DFT results

Within HSE06 hybrid DFT, Li2SrTe2 (P-3m1) is found to have a calculated Eg (direct) of 3.754 eV. Within r2SCAN meta-GGA, MgTl2SiS4 (I-42m, tetragonal) is found to have a calculated Eg (direct) of 1.292 eV.